{"compound": "Zn2GaO2N", "space_group": "#36", "method": "r2SCAN", "spontaneous polarisation [μC/cm2]": 102, "upper-bound estimate of the polarization reversal barrier E_b [meV/atom]": 138, "potential-well depth of the polar phase (upper limit) [meV/atom]": 138, "ideal polarisation reversal field (upper limit) [MV/cm]": 34.6, "energy difference ΔE (non-polar reference minus polar structure) [meV/atom]": 138}
{"compound": "Ba2YInS5", "space_group": "Cmc21", "method": "r2SCAN+rVV10", "spontaneous polarisation [μC/cm2]": 30.5, "upper-bound estimate of the polarization reversal barrier E_b [meV/atom]": 78.6, "potential-well depth of the polar phase (upper limit) [meV/atom]": 78.6, "ideal polarisation reversal field (upper limit) [MV/cm]": 55.7, "energy difference ΔE (non-polar reference minus polar structure) [meV/atom]": 78.6}
{"compound": "Li3FeF6 (lithium hexafluoroferrate(III))", "space_group": "#33", "method": "r2SCAN+U", "spontaneous polarisation [μC/cm2]": 0.0, "upper-bound estimate of the polarization reversal barrier E_b [meV/atom]": 13.9, "potential-well depth of the polar phase (upper limit) [meV/atom]": 13.9, "energy difference ΔE (non-polar reference minus polar structure) [meV/atom]": 13.9}
{"compound": "Sr2YFe2AlO7", "space_group": "#46", "method": "r2SCAN+U", "spontaneous polarisation [μC/cm2]": 10.0, "upper-bound estimate of the polarization reversal barrier E_b [meV/atom]": 27.9}
{"compound": "Mg3MnTe4", "space_group": "#31", "method": "r2SCAN+rVV10", "spontaneous polarisation [μC/cm2]": 44.4, "upper-bound estimate of the polarization reversal barrier E_b [meV/atom]": 86.0, "potential-well depth of the polar phase (upper limit) [meV/atom]": 86.0, "ideal polarisation reversal field (upper limit) [MV/cm]": 26.6, "energy difference ΔE (non-polar reference minus polar structure) [meV/atom]": 86.0}
{"compound": "Y2AgBiO6", "space_group": "#146", "method": "r2SCAN", "spontaneous polarisation [μC/cm2]": 87.6, "upper-bound estimate of the polarization reversal barrier E_b [meV/atom]": 193, "potential-well depth of the polar phase (upper limit) [meV/atom]": 63.7, "ideal polarisation reversal field (upper limit) [MV/cm]": 98.1, "energy difference ΔE (non-polar reference minus polar structure) [meV/atom]": 63.7}
{"compound": "Bi2MnTiO6", "space_group": "#146", "method": "r2SCAN+U", "spontaneous polarisation [μC/cm2]": 109, "upper-bound estimate of the polarization reversal barrier E_b [meV/atom]": 76.2, "potential-well depth of the polar phase (upper limit) [meV/atom]": 29.5, "ideal polarisation reversal field (upper limit) [MV/cm]": 30.3, "energy difference ΔE (non-polar reference minus polar structure) [meV/atom]": 29.5}
{"compound": "anti-Ruddlesden-Popper Sr4Sb2O", "space_group": "#139", "method": "r2SCAN+rVV10", "spontaneous polarisation [μC/cm2]": 0.0}
{"compound": "ordered Mg0.5Zn0.5S", "space_group": "#156", "method": "r2SCAN", "spontaneous polarisation [μC/cm2]": 59.8, "upper-bound estimate of the polarization reversal barrier E_b [meV/atom]": 117, "potential-well depth of the polar phase (upper limit) [meV/atom]": 117, "ideal polarisation reversal field (upper limit) [MV/cm]": 31.4, "energy difference ΔE (non-polar reference minus polar structure) [meV/atom]": 117}
{"compound": "Pb2ZrTiO6", "space_group": "R3m", "method": "r2SCAN", "spontaneous polarisation [μC/cm2]": 75.0, "upper-bound estimate of the polarization reversal barrier E_b [meV/atom]": 24.7, "potential-well depth of the polar phase (upper limit) [meV/atom]": 24.7, "ideal polarisation reversal field (upper limit) [MV/cm]": 6.0, "energy difference ΔE (non-polar reference minus polar structure) [meV/atom]": 24.7, "experiment": "PbZr0.5Ti0.5O3 (alloy): spontaneous polarisation = 35.7 μC/cm² (MOD film on platinum, annealed at 700 C)"}
{"compound": "Bi4V2O11", "space_group": "#8", "method": "r2SCAN", "spontaneous polarisation [μC/cm2]": 69.1, "upper-bound estimate of the polarization reversal barrier E_b [meV/atom]": 52.8, "potential-well depth of the polar phase (upper limit) [meV/atom]": 52.8, "ideal polarisation reversal field (upper limit) [MV/cm]": 13.4, "energy difference ΔE (non-polar reference minus polar structure) [meV/atom]": 52.8}
{"compound": "wurtzite zinc(II) selenide", "space_group": "#186", "method": "r2SCAN", "spontaneous polarisation [μC/cm2]": 57.7, "upper-bound estimate of the polarization reversal barrier E_b [meV/atom]": 190, "potential-well depth of the polar phase (upper limit) [meV/atom]": 190, "ideal polarisation reversal field (upper limit) [MV/cm]": 37.6, "energy difference ΔE (non-polar reference minus polar structure) [meV/atom]": 190}
{"compound": "CsMo3Br3Cl4", "space_group": "#163", "method": "r2SCAN+U+rVV10", "spontaneous polarisation [μC/cm2]": 0.0}
{"compound": "orthorhombic magnesium germanium nitride", "space_group": "#33", "method": "r2SCAN", "spontaneous polarisation [μC/cm2]": 125, "upper-bound estimate of the polarization reversal barrier E_b [meV/atom]": 196, "potential-well depth of the polar phase (upper limit) [meV/atom]": 196, "ideal polarisation reversal field (upper limit) [MV/cm]": 40.5, "energy difference ΔE (non-polar reference minus polar structure) [meV/atom]": 196}
{"compound": "SrCaMgAs2", "space_group": "#36", "method": "r2SCAN+rVV10", "spontaneous polarisation [μC/cm2]": 17.9, "upper-bound estimate of the polarization reversal barrier E_b [meV/atom]": 55.7, "potential-well depth of the polar phase (upper limit) [meV/atom]": 55.7, "ideal polarisation reversal field (upper limit) [MV/cm]": 31.6, "energy difference ΔE (non-polar reference minus polar structure) [meV/atom]": 55.7}
{"compound": "YMoN3", "space_group": "#40", "method": "r2SCAN", "spontaneous polarisation [μC/cm2]": 11.8, "upper-bound estimate of the polarization reversal barrier E_b [meV/atom]": 32.9, "potential-well depth of the polar phase (upper limit) [meV/atom]": 23.7, "ideal polarisation reversal field (upper limit) [MV/cm]": 101, "energy difference ΔE (non-polar reference minus polar structure) [meV/atom]": 23.7}
{"compound": "ordered Hg0.25Zn0.75S", "space_group": "#31", "method": "r2SCAN", "spontaneous polarisation [μC/cm2]": 61.3, "upper-bound estimate of the polarization reversal barrier E_b [meV/atom]": 166, "potential-well depth of the polar phase (upper limit) [meV/atom]": 166, "ideal polarisation reversal field (upper limit) [MV/cm]": 32.1, "energy difference ΔE (non-polar reference minus polar structure) [meV/atom]": 166}
{"compound": "Mg2ScTaO6", "space_group": "#146", "method": "r2SCAN", "spontaneous polarisation [μC/cm2]": 82.8, "upper-bound estimate of the polarization reversal barrier E_b [meV/atom]": 79.9, "potential-well depth of the polar phase (upper limit) [meV/atom]": 46.7, "ideal polarisation reversal field (upper limit) [MV/cm]": 51.8, "energy difference ΔE (non-polar reference minus polar structure) [meV/atom]": 46.7}
{"compound": "Sr6Ta2O11", "space_group": "#1", "method": "r2SCAN", "spontaneous polarisation [μC/cm2]": 9.0, "upper-bound estimate of the polarization reversal barrier E_b [meV/atom]": 37.2, "potential-well depth of the polar phase (upper limit) [meV/atom]": -2.5, "ideal polarisation reversal field (upper limit) [MV/cm]": 165, "energy difference ΔE (non-polar reference minus polar structure) [meV/atom]": -2.5}
{"compound": "Ba2Fe2O5 (dibarium ferrite)", "space_group": "#74", "method": "r2SCAN+U", "spontaneous polarisation [μC/cm2]": 0.0}
{"compound": "BaMo3O10 (barium trimolybdate)", "space_group": "#14", "method": "r2SCAN", "spontaneous polarisation [μC/cm2]": 0.0}
{"compound": "LiTcO4·3H2O", "space_group": "#186", "method": "r2SCAN+rVV10", "spontaneous polarisation [μC/cm2]": 57.9, "upper-bound estimate of the polarization reversal barrier E_b [meV/atom]": 138, "potential-well depth of the polar phase (upper limit) [meV/atom]": 138, "ideal polarisation reversal field (upper limit) [MV/cm]": 104, "energy difference ΔE (non-polar reference minus polar structure) [meV/atom]": 138}
{"compound": "Mg2HfSnO6", "space_group": "#146", "method": "r2SCAN", "spontaneous polarisation [μC/cm2]": 76.2, "upper-bound estimate of the polarization reversal barrier E_b [meV/atom]": 88.5, "potential-well depth of the polar phase (upper limit) [meV/atom]": 41.0, "ideal polarisation reversal field (upper limit) [MV/cm]": 59.9, "energy difference ΔE (non-polar reference minus polar structure) [meV/atom]": 41.0}
{"compound": "ordered GeSe0.75S0.25", "space_group": "#31", "method": "r2SCAN", "spontaneous polarisation [μC/cm2]": 54.5, "upper-bound estimate of the polarization reversal barrier E_b [meV/atom]": 16.8, "potential-well depth of the polar phase (upper limit) [meV/atom]": 16.8, "ideal polarisation reversal field (upper limit) [MV/cm]": 3.6, "energy difference ΔE (non-polar reference minus polar structure) [meV/atom]": 16.8}